Compound  Space group  System  Functional  Net magnetic moment [μB/atom]
CoV2RuO6  R3  +2% biaxial strain in the (0001) plane  DFT (LDA)  0.30
CsCl-type TiCu  -  started as CsCl type  DFT (PBEsol)  0.39